Relaxed structures from a DFT study of Cd on Ga's site next to Cd on Ga's site in GaN (P63mc)

They can include metastable forms and reference structures, such as a clean host or a free molecule. Learned potentials proposed many of the starting structures, and made any amorphous part.

A periodic cell (Cd2Ga76N78, charge -1, net moment 1 μB), relaxed in HSE06:
156
Lattice="11.1438 -2.7574 5.1846 -1.592 -8.2721 10.3692 6.3679 -5.5148 -10.3692" pbc="T T T"
N 7.954 -6.658 -8.503
Ga 6.356 -7.382 -7.789
N 6.356 -7.352 -5.828
N 9.529 -7.352 -5.83
N 12.686 -7.354 -5.826
N 4.745 -4.608 -5.779
Ga 6.371 -9.187 -5.194
Ga 4.771 -6.446 -5.168
Ga 7.941 -6.441 -5.163
Ga 11.112 -6.428 -5.194
N 6.381 -9.184 -3.25
N 9.559 -9.188 -3.238
N 12.73 -9.192 -3.231
N 15.905 -9.197 -3.225
N 4.776 -6.441 -3.217
N 7.952 -6.445 -3.208
N 11.119 -6.429 -3.236
N 3.179 -3.684 -3.226
N 6.344 -3.666 -3.198
Ga 4.789 -10.087 -2.593
Ga 7.964 -10.103 -2.605
Ga 11.142 -10.113 -2.594
Ga 14.318 -10.121 -2.592
Ga 6.367 -7.359 -2.575
Ga 9.542 -7.355 -2.586
Ga 12.696 -7.355 -2.594
Ga 4.768 -4.602 -2.579
Ga 7.952 -4.594 -2.606
Ga 15.811 -7.38 -2.537
N 6.594 -12.994 -0.706
N 7.97 -10.092 -0.661
N 4.781 -9.912 -0.684
N 3.234 -1.893 -0.66
N 11.149 -10.109 -0.639
N 14.324 -10.112 -0.638
N 12.725 -7.353 -0.64
N 3.163 -7.316 -0.634
N 6.39 -7.323 -0.627
N 9.557 -7.348 -0.636
N 4.788 -4.611 -0.63
N 7.967 -4.586 -0.646
N 11.147 -4.597 -0.642
Cd 4.826 -11.98 -0.03
Ga 8.044 -11.946 -0.035
Ga 11.178 -11.948 0.006
Ga 14.337 -11.949 0
Ga 3.178 -9.159 -0.001
Ga 6.385 -9.165 0.001
Ga 9.556 -9.187 0.002
Ga 12.735 -9.19 0.003
Ga 4.781 -6.442 0.002
Ga 7.972 -6.416 0
Ga 11.141 -6.431 0.002
Ga 14.306 -6.432 0.014
Ga 3.198 -3.7 0.004
Ga 6.374 -3.678 -0.002
Ga 1.63 -0.987 -0.035
N 9.548 -14.704 1.949
N 14.337 -11.942 1.945
N 8.155 -11.835 1.868
N 9.551 -3.685 1.935
N 11.197 -11.943 1.957
N 3.154 -9.15 1.957
N 6.373 -9.187 1.964
N 9.578 -9.152 1.953
N 12.74 -9.184 1.955
N 1.575 -6.426 1.954
N 4.784 -6.445 1.958
N 7.965 -6.427 1.955
N 11.15 -6.425 1.951
N 3.205 -3.721 1.954
N 6.374 -3.676 1.954
N 4.552 -11.824 2.137
Cd 6.417 -12.895 2.568
Ga 9.59 -12.853 2.58
Ga 12.762 -12.869 2.6
Ga 7.99 -10.09 2.584
Ga 11.148 -10.106 2.588
Ga 14.325 -10.109 2.601
Ga 4.747 -10.009 2.647
Ga 6.38 -7.35 2.594
Ga 3.17 -7.324 2.591
Ga 9.562 -7.334 2.594
Ga 12.731 -7.349 2.598
Ga 1.585 -4.588 2.583
Ga 4.791 -4.61 2.593
Ga 7.964 -4.592 2.597
Ga 11.143 -4.589 2.581
Ga 3.187 -1.875 2.577
Ga 6.362 -1.835 2.59
N 14.154 -15.724 4.498
N 9.545 -12.86 4.545
N 1.594 -10.113 4.543
N 7.958 -10.105 4.547
N 11.138 -10.108 4.546
N 6.363 -7.362 4.548
N 9.548 -7.355 4.547
N 3.182 -7.344 4.542
N 12.728 -7.344 4.55
N 1.592 -4.588 4.535
N 4.773 -4.599 4.545
N 7.934 -4.628 4.548
N 11.128 -4.602 4.524
N 12.737 -12.867 4.555
N 4.768 -10.084 4.589
N 6.343 -12.854 4.741
Ga 12.696 -14.717 5.18
Ga 4.744 -11.935 5.216
Ga 7.959 -11.937 5.207
Ga 11.141 -11.948 5.182
Ga 3.17 -9.176 5.195
Ga 6.373 -9.192 5.2
Ga 9.548 -9.192 5.184
Ga 12.72 -9.177 5.186
Ga 1.594 -6.422 5.174
Ga 4.778 -6.433 5.181
Ga 7.952 -6.448 5.187
Ga 11.135 -6.428 5.186
Ga 3.183 -3.673 5.177
Ga 6.361 -3.676 5.18
Ga 9.527 -3.7 5.182
N 12.678 -14.703 7.139
N 11.137 -11.945 7.139
N 3.182 -9.187 7.139
N 9.542 -9.202 7.138
N 11.115 -6.469 7.137
N 1.615 -6.422 7.115
N 4.786 -6.432 7.13
N 7.956 -6.442 7.141
N 7.964 -11.94 7.164
N 6.368 -9.194 7.152
Ga 9.548 -12.867 7.778
Ga 12.728 -12.865 7.772
Ga 1.599 -10.118 7.774
Ga 4.77 -10.105 7.789
Ga 7.959 -10.11 7.793
Ga 11.136 -10.109 7.778
Ga 0.044 -7.372 7.765
Ga 6.368 -7.355 7.78
Ga 9.541 -7.371 7.782
Ga 3.197 -7.349 7.77
N 4.789 -10.112 9.738
N 7.969 -10.104 9.744
N 11.145 -10.108 9.732
N 3.263 -7.364 9.706
N 6.392 -7.354 9.727
N 9.557 -7.359 9.736
Ga 11.145 -11.951 10.36
Ga 7.962 -11.947 10.36
Ga 3.192 -9.192 10.361
Ga 6.372 -9.187 10.371
Ga 9.558 -9.191 10.393
N 11.151 -11.965 12.301
N 6.363 -9.186 12.316
N 9.563 -9.196 12.352
Ga 7.943 -10.124 12.958

A periodic cell (Cd2Ga76N78, net moment 2 μB), relaxed in HSE06:
156
Lattice="11.1438 -2.7574 5.1846 -1.592 -8.2721 10.3692 6.3679 -5.5148 -10.3692" pbc="T T T"
N 7.96 -6.431 -8.422
Ga 6.37 -7.346 -7.79
N 12.729 -7.362 -5.824
N 6.368 -7.326 -5.848
N 9.554 -7.344 -5.839
N 4.77 -4.582 -5.834
Ga 6.326 -9.158 -5.211
Ga 4.773 -6.416 -5.198
Ga 7.963 -6.429 -5.197
Ga 11.145 -6.44 -5.184
N 6.158 -9.056 -3.306
N 9.737 -9.105 -3.3
N 4.725 -6.373 -3.26
N 7.972 -6.426 -3.252
N 12.761 -9.19 -3.239
N 15.922 -9.19 -3.24
N 11.156 -6.426 -3.228
N 3.167 -3.657 -3.234
N 6.369 -3.688 -3.223
Ga 4.686 -10.103 -2.625
Cd 7.868 -10.075 -2.604
Ga 11.201 -10.133 -2.575
Ga 14.346 -10.114 -2.596
Ga 12.744 -7.353 -2.591
Ga 15.917 -7.35 -2.6
Ga 6.321 -7.267 -2.624
Ga 9.553 -7.31 -2.574
Ga 4.755 -4.567 -2.587
Ga 7.963 -4.594 -2.585
N 4.585 -10.216 -0.727
N 14.34 -10.107 -0.651
N 6.372 -7.132 -0.725
N 6.365 -12.865 -0.634
N 11.195 -10.117 -0.632
N 3.184 -7.352 -0.643
N 9.56 -7.353 -0.628
N 12.739 -7.349 -0.638
N 7.987 -4.562 -0.637
N 11.15 -4.59 -0.634
N 4.753 -4.55 -0.636
N 3.177 -1.827 -0.635
N 8.18 -10.238 -0.486
Ga 4.743 -11.964 -0.009
Ga 11.15 -11.957 0.009
Ga 14.315 -11.944 -0.015
Cd 6.317 -9.16 -0.007
Ga 12.769 -9.184 0.008
Ga 4.769 -6.396 -0.015
Ga 7.965 -6.401 -0.002
Ga 11.152 -6.424 0.005
Ga 14.328 -6.423 -0.001
Ga 3.169 -3.661 0.004
Ga 6.375 -3.681 -0.007
Ga 1.582 -0.919 -0.002
Ga 7.988 -12.047 0.062
Ga 9.654 -9.171 0.064
N 4.771 -11.953 1.949
N 14.254 -11.929 1.924
N 3.186 -9.198 1.947
N 4.785 -6.438 1.944
N 6.371 -3.682 1.949
N 9.558 -14.717 1.955
N 7.959 -11.978 1.997
N 11.12 -11.947 1.959
N 9.574 -9.184 1.999
N 12.729 -9.18 1.957
N 1.6 -6.432 1.959
N 7.964 -6.434 1.956
N 11.14 -6.432 1.956
N 3.18 -3.677 1.961
N 9.552 -3.675 1.954
N 6.388 -9.207 2.156
Ga 6.353 -12.87 2.605
Ga 9.553 -12.886 2.613
Ga 12.707 -12.869 2.595
Ga 4.769 -10.124 2.617
Ga 7.985 -10.129 2.63
Ga 11.159 -10.114 2.614
Ga 14.322 -10.101 2.585
Ga 3.199 -7.361 2.576
Ga 6.376 -7.346 2.617
Ga 9.55 -7.345 2.609
Ga 12.732 -7.346 2.595
Ga 1.59 -4.595 2.596
Ga 4.781 -4.603 2.576
Ga 7.961 -4.598 2.588
Ga 11.134 -4.598 2.594
Ga 3.183 -1.834 2.58
Ga 6.371 -1.848 2.592
N 14.303 -15.66 4.541
N 12.686 -12.874 4.545
N 1.592 -10.103 4.545
N 3.199 -7.361 4.53
N 12.731 -7.351 4.549
N 4.785 -4.605 4.529
N 7.955 -4.608 4.541
N 11.141 -4.601 4.546
N 6.361 -12.863 4.553
N 9.542 -12.877 4.56
N 4.767 -10.121 4.571
N 7.981 -10.124 4.582
N 11.151 -10.112 4.562
N 9.552 -7.352 4.559
N 6.369 -7.346 4.572
N 1.583 -4.589 4.567
Ga 1.603 -6.453 5.147
Ga 3.202 -3.669 5.131
Ga 12.73 -14.71 5.177
Ga 4.769 -11.954 5.195
Ga 7.955 -11.957 5.198
Ga 11.125 -11.951 5.193
Ga 14.288 -11.961 5.171
Ga 3.186 -9.195 5.189
Ga 6.372 -9.199 5.171
Ga 9.56 -9.192 5.194
Ga 12.743 -9.19 5.186
Ga 4.777 -6.436 5.186
Ga 7.959 -6.436 5.191
Ga 11.143 -6.436 5.188
Ga 6.371 -3.683 5.176
Ga 9.541 -3.691 5.178
N 12.734 -14.704 7.133
N 7.963 -11.951 7.148
N 11.144 -11.948 7.144
N 3.199 -9.223 7.142
N 6.374 -9.198 7.133
N 9.559 -9.192 7.142
N 1.618 -6.619 7.079
N 4.779 -6.441 7.143
N 7.961 -6.434 7.14
N 11.145 -6.433 7.142
Ga 9.555 -12.857 7.785
Ga 12.739 -12.866 7.775
Ga 1.589 -10.104 7.78
Ga 4.794 -10.126 7.776
Ga 7.965 -10.11 7.773
Ga 11.149 -10.11 7.768
Ga -0.029 -7.367 7.787
Ga 3.218 -7.399 7.79
Ga 6.376 -7.366 7.771
Ga 9.551 -7.355 7.768
N 4.791 -10.118 9.729
N 7.968 -10.1 9.725
N 11.145 -10.11 9.718
N 3.211 -7.393 9.737
N 6.364 -7.358 9.722
N 9.536 -7.353 9.71
Ga 7.972 -11.93 10.371
Ga 11.148 -11.944 10.368
Ga 3.2 -9.222 10.373
Ga 6.374 -9.192 10.367
Ga 9.556 -9.186 10.354
N 11.135 -11.955 12.323
N 6.364 -9.192 12.322
N 9.55 -9.196 12.3
Ga 7.956 -10.109 12.961

A periodic cell (Cd2Ga76N78, charge +1, net moment 3 μB), relaxed in HSE06:
156
Lattice="11.1438 -2.7574 5.1846 -1.592 -8.2721 10.3692 6.3679 -5.5148 -10.3692" pbc="T T T"
N 7.961 -6.432 -8.421
Ga 6.369 -7.346 -7.79
N 12.736 -7.36 -5.824
N 6.367 -7.325 -5.846
N 9.556 -7.345 -5.838
N 4.768 -4.581 -5.832
Ga 6.327 -9.158 -5.221
Ga 4.769 -6.415 -5.201
Ga 7.964 -6.431 -5.198
Ga 11.147 -6.441 -5.183
N 6.166 -9.056 -3.306
N 9.745 -9.11 -3.302
N 4.72 -6.372 -3.262
N 7.97 -6.429 -3.252
N 12.765 -9.19 -3.24
N 15.923 -9.188 -3.242
N 11.155 -6.429 -3.229
N 3.162 -3.656 -3.234
N 6.367 -3.688 -3.223
Ga 4.698 -10.093 -2.676
Cd 7.885 -10.072 -2.615
Ga 11.21 -10.135 -2.576
Ga 14.347 -10.115 -2.599
Ga 12.742 -7.355 -2.59
Ga 15.911 -7.355 -2.593
Ga 6.317 -7.258 -2.643
Ga 9.554 -7.311 -2.576
Ga 4.751 -4.563 -2.59
Ga 7.962 -4.594 -2.59
N 4.562 -10.223 -0.726
N 14.337 -10.108 -0.652
N 6.348 -7.141 -0.736
N 6.37 -12.867 -0.632
N 11.191 -10.121 -0.634
N 9.55 -7.36 -0.63
N 12.736 -7.35 -0.639
N 3.179 -7.343 -0.642
N 7.979 -4.571 -0.64
N 11.147 -4.594 -0.635
N 4.751 -4.547 -0.638
N 3.179 -1.827 -0.636
N 8.16 -10.248 -0.494
Ga 4.765 -12.004 0.024
Ga 11.153 -11.96 0.009
Ga 14.313 -11.942 -0.022
Ga 12.765 -9.184 0.007
Cd 6.372 -9.125 0.004
Ga 4.756 -6.381 -0.012
Ga 7.965 -6.402 -0.004
Ga 11.149 -6.427 0.004
Ga 14.324 -6.425 0
Ga 3.166 -3.659 0.005
Ga 6.372 -3.679 -0.007
Ga 1.587 -0.929 0.001
Ga 7.999 -12.058 0.061
Ga 9.651 -9.179 0.058
N 14.256 -11.928 1.931
N 4.78 -6.438 1.942
N 6.371 -3.683 1.948
N 9.559 -14.719 1.956
N 4.773 -11.955 1.959
N 7.961 -11.981 1.994
N 11.122 -11.948 1.96
N 3.182 -9.195 1.956
N 9.564 -9.189 1.993
N 12.724 -9.18 1.956
N 1.597 -6.432 1.96
N 7.956 -6.441 1.95
N 11.134 -6.433 1.954
N 3.179 -3.678 1.961
N 9.551 -3.675 1.954
N 6.37 -9.22 2.143
Ga 6.359 -12.877 2.613
Ga 9.557 -12.89 2.613
Ga 12.705 -12.871 2.587
Ga 4.754 -10.131 2.634
Ga 7.986 -10.141 2.629
Ga 11.154 -10.114 2.612
Ga 14.316 -10.094 2.582
Ga 3.194 -7.353 2.585
Ga 6.366 -7.34 2.618
Ga 9.547 -7.348 2.606
Ga 12.728 -7.345 2.594
Ga 1.588 -4.593 2.593
Ga 4.78 -4.599 2.576
Ga 7.959 -4.599 2.585
Ga 11.133 -4.601 2.593
Ga 6.371 -1.85 2.591
Ga 3.185 -1.836 2.581
N 14.315 -15.637 4.539
N 12.708 -12.874 4.543
N 1.589 -10.103 4.548
N 3.199 -7.361 4.534
N 12.728 -7.347 4.548
N 4.788 -4.606 4.528
N 7.96 -4.602 4.538
N 11.141 -4.597 4.545
N 6.364 -12.864 4.556
N 9.55 -12.877 4.56
N 4.764 -10.122 4.576
N 7.975 -10.123 4.576
N 11.149 -10.112 4.56
N 6.369 -7.351 4.566
N 9.55 -7.352 4.555
N 1.583 -4.589 4.569
Ga 1.601 -6.452 5.136
Ga 3.205 -3.671 5.126
Ga 12.728 -14.711 5.185
Ga 4.769 -11.957 5.198
Ga 7.958 -11.958 5.199
Ga 11.125 -11.946 5.195
Ga 14.26 -11.917 5.202
Ga 3.182 -9.195 5.193
Ga 6.37 -9.201 5.179
Ga 9.556 -9.19 5.192
Ga 12.732 -9.178 5.188
Ga 4.777 -6.436 5.186
Ga 7.96 -6.435 5.189
Ga 11.139 -6.434 5.188
Ga 6.373 -3.682 5.176
Ga 9.545 -3.691 5.179
N 12.734 -14.703 7.135
N 7.963 -11.952 7.147
N 11.144 -11.949 7.142
N 3.197 -9.223 7.143
N 6.374 -9.199 7.136
N 9.556 -9.193 7.141
N 1.619 -6.63 7.077
N 4.783 -6.442 7.142
N 7.961 -6.435 7.137
N 11.143 -6.433 7.142
Ga 9.554 -12.859 7.784
Ga 12.731 -12.868 7.783
Ga 1.587 -10.105 7.781
Ga 4.793 -10.128 7.777
Ga 7.964 -10.112 7.774
Ga 11.145 -10.11 7.768
Ga -0.034 -7.372 7.789
Ga 3.23 -7.403 7.794
Ga 6.379 -7.367 7.772
Ga 9.549 -7.356 7.766
N 4.792 -10.12 9.729
N 7.967 -10.105 9.728
N 11.142 -10.112 9.72
N 3.216 -7.398 9.737
N 6.366 -7.36 9.724
N 9.535 -7.354 9.712
Ga 9.554 -9.188 10.348
Ga 7.969 -11.936 10.369
Ga 11.144 -11.947 10.368
Ga 3.203 -9.227 10.374
Ga 6.373 -9.194 10.366
N 11.134 -11.952 12.323
N 6.364 -9.192 12.322
N 9.549 -9.189 12.307
Ga 7.952 -10.111 12.952

A periodic cell (Cd2Ga76N78, net moment 2 μB), relaxed in HSE06:
156
Lattice="11.1438 -2.7574 5.1846 -1.592 -8.2721 10.3692 6.3679 -5.5148 -10.3692" pbc="T T T"
N 7.962 -6.435 -8.422
Ga 6.373 -7.349 -7.787
N 12.736 -7.357 -5.825
N 6.371 -7.329 -5.844
N 9.56 -7.339 -5.842
N 4.771 -4.582 -5.833
Ga 6.337 -9.165 -5.207
Ga 9.577 -9.175 -5.196
Ga 4.775 -6.418 -5.2
Ga 7.97 -6.432 -5.196
Ga 11.147 -6.436 -5.177
N 6.162 -9.061 -3.296
N 9.733 -9.087 -3.284
N 4.726 -6.374 -3.261
N 7.978 -6.425 -3.252
N 12.78 -9.186 -3.237
N 15.931 -9.188 -3.241
N 11.171 -6.398 -3.229
N 3.165 -3.661 -3.236
N 6.372 -3.689 -3.224
Ga 4.707 -10.102 -2.672
Cd 7.935 -10.09 -2.649
Ga 11.186 -10.101 -2.598
Ga 14.347 -10.11 -2.599
Ga 15.914 -7.354 -2.595
Ga 6.33 -7.27 -2.645
Ga 9.58 -7.325 -2.597
Ga 12.741 -7.35 -2.597
Ga 4.755 -4.565 -2.592
Ga 7.967 -4.597 -2.593
N 4.561 -10.224 -0.728
N 14.341 -10.108 -0.651
N 6.349 -7.135 -0.736
N 6.366 -12.876 -0.636
N 11.191 -10.116 -0.639
N 9.555 -7.354 -0.634
N 3.18 -7.343 -0.645
N 12.738 -7.349 -0.641
N 7.979 -4.57 -0.641
N 11.146 -4.591 -0.637
N 4.75 -4.546 -0.64
N 3.178 -1.828 -0.639
N 8.152 -10.244 -0.464
Ga 7.996 -12.063 0.048
Ga 4.767 -12.002 0.014
Ga 11.148 -11.955 -0.003
Ga 14.317 -11.944 -0.021
Ga 9.652 -9.172 0.047
Ga 12.765 -9.184 0
Cd 6.365 -9.132 -0.017
Ga 4.758 -6.38 -0.013
Ga 7.97 -6.404 -0.01
Ga 11.148 -6.426 -0.001
Ga 14.325 -6.424 -0.002
Ga 3.165 -3.659 0.005
Ga 6.372 -3.679 -0.008
Ga 1.584 -0.931 -0.003
N 14.257 -11.933 1.931
N 4.778 -6.434 1.942
N 7.954 -6.441 1.948
N 6.368 -3.682 1.947
N 9.559 -14.718 1.951
N 4.775 -11.954 1.954
N 7.959 -11.982 1.989
N 11.122 -11.948 1.953
N 3.184 -9.192 1.953
N 9.564 -9.19 1.99
N 12.728 -9.183 1.953
N 1.599 -6.427 1.957
N 11.131 -6.443 1.953
N 3.179 -3.676 1.958
N 9.546 -3.68 1.953
N 6.37 -9.215 2.134
Ga 6.359 -12.879 2.608
Ga 9.557 -12.889 2.607
Ga 12.705 -12.871 2.584
Ga 4.757 -10.128 2.628
Ga 7.982 -10.139 2.621
Ga 11.155 -10.115 2.605
Ga 14.322 -10.097 2.578
Ga 9.544 -7.351 2.603
Ga 3.192 -7.35 2.59
Ga 6.363 -7.341 2.615
Ga 12.729 -7.347 2.589
Ga 1.593 -4.592 2.611
Ga 4.776 -4.596 2.584
Ga 7.956 -4.6 2.585
Ga 11.13 -4.611 2.591
Ga 3.187 -1.836 2.585
Ga 6.369 -1.849 2.59
N 14.312 -15.641 4.538
N 12.705 -12.873 4.54
N 1.59 -10.102 4.546
N 3.196 -7.36 4.534
N 12.729 -7.347 4.544
N 4.787 -4.601 4.53
N 7.959 -4.602 4.538
N 11.137 -4.603 4.545
N 6.365 -12.863 4.552
N 9.552 -12.871 4.554
N 4.765 -10.121 4.572
N 7.974 -10.121 4.571
N 11.149 -10.109 4.555
N 9.548 -7.352 4.554
N 6.366 -7.347 4.565
N 1.589 -4.59 4.574
Ga 12.728 -14.71 5.184
Ga 4.771 -11.956 5.197
Ga 7.959 -11.955 5.196
Ga 11.126 -11.942 5.193
Ga 14.264 -11.922 5.197
Ga 3.181 -9.192 5.197
Ga 6.368 -9.197 5.177
Ga 9.555 -9.19 5.19
Ga 12.734 -9.178 5.188
Ga 1.594 -6.458 5.176
Ga 4.771 -6.43 5.19
Ga 7.958 -6.434 5.19
Ga 11.14 -6.437 5.19
Ga 6.371 -3.681 5.183
Ga 9.545 -3.693 5.18
N 12.741 -14.698 7.134
N 7.965 -11.945 7.144
N 11.151 -11.937 7.138
N 3.201 -9.23 7.143
N 6.373 -9.193 7.134
N 9.556 -9.19 7.137
N 1.591 -6.639 7.089
N 4.775 -6.433 7.143
N 7.961 -6.434 7.138
N 11.146 -6.435 7.143
Ga 9.562 -12.85 7.781
Ga 12.732 -12.864 7.782
Ga 1.585 -10.104 7.774
Ga 4.79 -10.125 7.774
Ga 7.963 -10.107 7.772
Ga 11.149 -10.103 7.771
Ga -0.013 -7.386 7.769
Ga 3.196 -7.391 7.774
Ga 6.367 -7.356 7.769
Ga 9.549 -7.354 7.768
N 4.793 -10.121 9.727
N 7.964 -10.104 9.726
N 11.139 -10.114 9.715
N 3.215 -7.4 9.731
N 6.366 -7.358 9.722
N 9.537 -7.355 9.713
Ga 9.557 -9.191 10.35
Ga 7.97 -11.936 10.368
Ga 11.142 -11.945 10.373
Ga 3.202 -9.224 10.367
Ga 6.372 -9.192 10.364
N 11.117 -11.98 12.323
N 6.363 -9.194 12.321
N 9.546 -9.2 12.306
Ga 7.955 -10.114 12.951

A periodic cell (Cd2Ga76N78, charge -1, net moment 1 μB), relaxed in HSE06:
156
Lattice="11.1438 -2.7574 5.1846 -1.592 -8.2721 10.3692 6.3679 -5.5148 -10.3692" pbc="T T T"
N 7.961 -6.434 -8.423
Ga 6.372 -7.349 -7.787
N 12.728 -7.361 -5.824
N 6.37 -7.329 -5.846
N 9.556 -7.34 -5.841
N 4.771 -4.584 -5.834
Ga 6.331 -9.166 -5.197
Ga 9.571 -9.176 -5.19
Ga 4.777 -6.42 -5.196
Ga 7.967 -6.432 -5.194
Ga 11.144 -6.436 -5.177
N 6.144 -9.062 -3.3
N 9.725 -9.09 -3.281
N 4.729 -6.375 -3.258
N 7.978 -6.425 -3.251
N 12.778 -9.187 -3.236
N 15.929 -9.191 -3.239
N 11.17 -6.398 -3.227
N 3.168 -3.661 -3.235
N 6.372 -3.688 -3.224
Ga 4.692 -10.109 -2.632
Cd 7.91 -10.079 -2.625
Ga 11.179 -10.098 -2.595
Ga 14.346 -10.11 -2.597
Ga 15.918 -7.351 -2.601
Ga 6.332 -7.281 -2.629
Ga 9.577 -7.328 -2.594
Ga 12.742 -7.349 -2.598
Ga 4.758 -4.57 -2.589
Ga 7.967 -4.599 -2.588
N 4.579 -10.222 -0.729
N 6.371 -7.127 -0.726
N 6.36 -12.873 -0.636
N 11.197 -10.113 -0.636
N 14.343 -10.108 -0.65
N 3.184 -7.352 -0.645
N 9.563 -7.348 -0.63
N 12.741 -7.347 -0.64
N 7.986 -4.561 -0.638
N 11.149 -4.587 -0.635
N 4.751 -4.549 -0.637
N 3.175 -1.829 -0.638
N 8.179 -10.236 -0.456
Ga 4.743 -11.968 -0.015
Ga 11.144 -11.952 -0.002
Ga 14.315 -11.946 -0.015
Cd 6.316 -9.163 -0.026
Ga 12.769 -9.185 0.002
Ga 4.771 -6.396 -0.017
Ga 7.968 -6.403 -0.009
Ga 11.15 -6.423 0.001
Ga 14.328 -6.423 -0.003
Ga 3.167 -3.661 0.005
Ga 6.374 -3.682 -0.008
Ga 1.579 -0.922 -0.005
Ga 7.984 -12.051 0.052
Ga 9.656 -9.166 0.057
N 4.772 -11.953 1.947
N 14.248 -11.933 1.924
N 3.186 -9.195 1.946
N 4.781 -6.435 1.943
N 6.367 -3.682 1.948
N 9.556 -14.717 1.951
N 7.956 -11.98 1.994
N 11.116 -11.947 1.953
N 9.573 -9.185 2
N 12.731 -9.182 1.955
N 1.601 -6.428 1.956
N 7.961 -6.435 1.954
N 11.135 -6.44 1.955
N 3.178 -3.676 1.958
N 9.546 -3.68 1.953
N 6.385 -9.205 2.146
Ga 6.352 -12.873 2.602
Ga 9.551 -12.885 2.609
Ga 12.703 -12.869 2.591
Ga 4.77 -10.122 2.612
Ga 7.982 -10.129 2.621
Ga 11.158 -10.115 2.609
Ga 14.326 -10.106 2.581
Ga 3.196 -7.358 2.581
Ga 6.372 -7.347 2.613
Ga 9.547 -7.347 2.607
Ga 12.732 -7.348 2.591
Ga 1.593 -4.594 2.612
Ga 4.776 -4.601 2.584
Ga 7.957 -4.599 2.588
Ga 11.131 -4.607 2.592
Ga 3.184 -1.836 2.586
Ga 6.368 -1.849 2.592
N 14.299 -15.664 4.54
N 12.683 -12.874 4.543
N 1.591 -10.102 4.544
N 3.195 -7.359 4.531
N 12.73 -7.351 4.546
N 4.782 -4.601 4.531
N 7.953 -4.608 4.54
N 11.137 -4.606 4.547
N 6.36 -12.863 4.551
N 9.541 -12.873 4.556
N 4.765 -10.121 4.568
N 7.978 -10.122 4.577
N 11.151 -10.11 4.558
N 9.548 -7.352 4.558
N 6.365 -7.344 4.57
N 1.586 -4.589 4.571
Ga 12.729 -14.71 5.177
Ga 4.769 -11.954 5.195
Ga 7.954 -11.956 5.196
Ga 14.288 -11.963 5.168
Ga 11.124 -11.949 5.192
Ga 3.184 -9.191 5.193
Ga 6.369 -9.196 5.169
Ga 9.558 -9.192 5.191
Ga 12.744 -9.189 5.186
Ga 1.594 -6.455 5.178
Ga 4.77 -6.43 5.19
Ga 7.954 -6.436 5.192
Ga 11.142 -6.439 5.19
Ga 6.367 -3.682 5.183
Ga 9.539 -3.694 5.179
N 12.739 -14.7 7.133
N 7.964 -11.945 7.145
N 11.15 -11.937 7.141
N 3.2 -9.226 7.142
N 6.371 -9.193 7.131
N 9.557 -9.19 7.138
N 1.589 -6.631 7.087
N 4.772 -6.432 7.144
N 7.96 -6.434 7.14
N 11.146 -6.436 7.142
Ga 12.738 -12.863 7.774
Ga 9.561 -12.85 7.782
Ga 1.585 -10.102 7.774
Ga 4.79 -10.124 7.773
Ga 7.962 -10.106 7.771
Ga 11.15 -10.104 7.771
Ga -0.016 -7.378 7.77
Ga 3.189 -7.385 7.775
Ga 6.363 -7.356 7.769
Ga 9.549 -7.354 7.77
N 4.789 -10.119 9.728
N 7.964 -10.1 9.723
N 11.139 -10.113 9.713
N 3.209 -7.395 9.732
N 6.361 -7.358 9.72
N 9.535 -7.355 9.709
Ga 7.971 -11.93 10.369
Ga 11.145 -11.942 10.373
Ga 3.198 -9.22 10.367
Ga 6.371 -9.191 10.365
Ga 9.556 -9.188 10.354
N 11.119 -11.978 12.323
N 6.36 -9.195 12.321
N 9.543 -9.206 12.298
Ga 7.956 -10.112 12.959
